| Crystal | Space group | Case | Method | Volume [Å³/atom] |
|---|---|---|---|---|
| Mg4Zn3CdS8 | C2 | - | HSE06 hybrid DFT | 21.9 |
| cubic Ba2BiTaO6 | - | pressurized to 5 GPa | revTPSS | 15.5 |
| La7 O12 Y1 | #6 | +1.6% (001) biaxial strain | PET-OMat-S (machine-learned potential) | 16.1 |
| NaAu3TiTe4 | P-43m | - | DFT (PBEsol) | 29.4 |
| Hg1 S1 Sn1 Te1 | #123 | pressurized to 2 GPa | r2SCAN meta-GGA | 25.8 |
| Sn3CGe2 | P-4m2 | - | r2SCAN meta-GGA | 24.1 |
| Bi2 P2 Ti3 Zr1 | #187 | pressurized to 5 GPa | DFT (PBEsol) | 18.3 |
| K1 Nb2 O6 Sc1 | #121 | - | SevenNet-l3i5 (machine-learned potential) | 12.5 |